compound  symmetry  method  absorption cross section per unit volume of a small sphere in water from 400 to 700 nm [μm²/μm³]  absorption cross section per unit volume of a small sphere in water from 700 to 1350 nm [μm²/μm³]
In5GaBi2  Pbam  r²SCAN+rVV10  5.2  1.5
Sc4Rh2Au  R-3m  DFT (r2SCAN)  19  5.8